First-principles data

Task: estimate the HSE06 hybrid DFT result for a Si dangling bond (backed by two C and one N) with added Br near the interface of nitrided SiO2 on 4H-SiC(11-20) (0.7 Å into the 4H-SiC from interface 2) (remark: one site in one model; shallow levels aren't counted; a lower structure may be missing).
Answer: stable charge across the gap of 4H-SiC 0.00 e